Computed values

RhSF in P3m1, no. 156, O_F, at the defect's most favorable μ limit; r²SCAN+rVV10 with HSE06 band edges; defect formation energy at the valence band maximum (q = +1): 2.34 eV
β-CaSiO3 in P-1, no. 2, N_O, Wyckoff 2i, x = 0.27, y = 0.32, z = 0.28, growth conditions giving the defect its lowest formation energy; r²SCAN with HSE06 band edges; defect formation energy at the valence band maximum (q = +2): 0.34 eV
Lu2WO6 in P212121, W on Lu's site, site 4a at 0.01 0.1 0.47, in the growth that favours it most; r²SCAN with HSE06 band edges (remark: further charges may be stable); defect formation energy at the valence band maximum (q = -3): 15.18 eV
Sc5YN6 in C2/m, no. 12, S_N, Wyckoff 4i, x = 0.26, y = 0, z = 0.74, growth conditions giving the defect its lowest formation energy; r²SCAN with HSE06 band edges (remark: further charges may be stable); defect formation energy at the valence band maximum (q = +1): 0.40 eV
calcite-type InBO3 in R-3c, no. 167, C_O, at the defect's most favorable μ limit; r²SCAN with HSE06 band edges (remark: further charges may be stable); defect formation energy at the valence band maximum (q = +4): -2.96 eV; defect formation energy at the valence band maximum (q = +3): -1.52 eV; defect formation energy at the valence band maximum (q = +2): -0.36 eV
Ba2SrO3 in Immm, F on O's site, site 4j at 0.5 0 0.15, in the growth that favours it most; r²SCAN with HSE06 band edges (remark: further charges may be stable); defect formation energy at the valence band maximum (q = 0): 0.48 eV
ordered Sn0.75Ge0.25O2 in Immm, no. 71, Ge_i, at the defect's most favorable μ limit; r²SCAN with HSE06 band edges (remark: further charges may be stable); defect formation energy at the valence band maximum (q = +1): -0.16 eV
CaBa2C6O6N6 in R-3, no. 148, Ba_Ca, in equilibrium with the host's decomposition products; r²SCAN with HSE06 band edges; defect formation energy at the valence band maximum (q = +1): -0.65 eV; defect formation energy at the valence band maximum (q = 0): 0.29 eV
LiNbO3-type TaLiO3, Gd_Li, at the defect's most favorable μ limit; r²SCAN with HSE06 band edges (remark: further charges may be stable); defect formation energy at the valence band maximum (q = +2): -7.21 eV; defect formation energy at the valence band maximum (q = +1): -2.33 eV
layered NbLiO2, S_O, at the defect's most favorable μ limit; r²SCAN with HSE06 band edges; defect formation energy at the valence band maximum (q = 0): 1.69 eV
BaAl2Ge2O8 in C2/c, Ge on Al's site, site 8f at 0.08 0.13 0.53, in the growth that favours it most; r²SCAN with HSE06 band edges; defect formation energy at the valence band maximum (q = +1): -3.45 eV; defect formation energy at the valence band maximum (q = 0): 1.50 eV; defect formation energy at the valence band maximum (q = -1): 5.99 eV
Ca2SnO4 in Pbam, interstitial Ca, in the growth that favours it most; r²SCAN with HSE06 band edges (remark: further charges may be stable); defect formation energy at the valence band maximum (q = +1): 1.66 eV
Sr6CaHf(BO3)6 in R-3, Al on Hf's site, in the growth that favours it most; r²SCAN with HSE06 band edges (remark: further charges may be stable); defect formation energy at the valence band maximum (q = 0): 0.50 eV; defect formation energy at the valence band maximum (q = -1): 2.05 eV
C-type La2O3, O_i, at the defect's most favorable μ limit; r²SCAN with HSE06 band edges; defect formation energy at the valence band maximum (q = +2): 0.90 eV
AlGa2N3 in Imm2, no. 44, Ga_i, at the defect's most favorable μ limit; r²SCAN with HSE06 band edges; defect formation energy at the valence band maximum (q = +3): -0.64 eV
InZn3AgS5 in P1, no. 1, Mn_Zn, Wyckoff 1a (0.5, 0.94, 0.79), at the chemical potential limit that most favors the defect; r²SCAN with HSE06 band edges; defect formation energy at the valence band maximum (q = +1): -0.31 eV; defect formation energy at the valence band maximum (q = 0): 0.04 eV
ZnAs2O4 in P21/c, interstitial As, in the growth that favours it most; r²SCAN+rVV10 with HSE06 band edges; defect formation energy at the valence band maximum (q = +2): 0.07 eV
cubic Sc2O3, Mo_i, at the defect's most favorable μ limit; r²SCAN with HSE06 band edges (remark: further charges may be stable); defect formation energy at the valence band maximum (q = +2): -1.91 eV; defect formation energy at the valence band maximum (q = +1): 0.99 eV
α-cristobalite GeO2 in P41212, no. 92, Cr_Ge, at the defect's most favorable μ limit; r²SCAN with HSE06 band edges; defect formation energy at the valence band maximum (q = +1): -1.26 eV; defect formation energy at the valence band maximum (q = 0): 1.17 eV
Al17O21N3 in P1, no. 1, C_N, Wyckoff 1a (0.48, 0.24, 0.51), at the chemical potential limit that most favors the defect; r²SCAN with HSE06 band edges; defect formation energy at the valence band maximum (q = +3): -0.63 eV; defect formation energy at the valence band maximum (q = +2): -0.48 eV
rutile HfO2, Hf_i, at the defect's most favorable μ limit; r²SCAN with HSE06 band edges (remark: further charges may be stable); defect formation energy at the valence band maximum (q = +1): 0.12 eV
powellite (MoCaO4), Mo_i, at the defect's most favorable μ limit; r²SCAN with HSE06 band edges (remark: further charges may be stable); defect formation energy at the valence band maximum (q = +1): -1.21 eV
foordite (Nb2SnO6), Sn_i, at the defect's most favorable μ limit; r²SCAN with HSE06 band edges (remark: further charges may be stable); defect formation energy at the valence band maximum (q = +2): -0.83 eV